Calculated properties

crystal, symmetry, case, method, calculated band-gap energy [eV], experimental value
orthorhombic silicon(IV) oxide, #70, +3.6% uniaxial strain along [001], DFT-LDA, 6.93, "unstrained SiO2 (amorphous, fused silica): band gap 8.9 eV"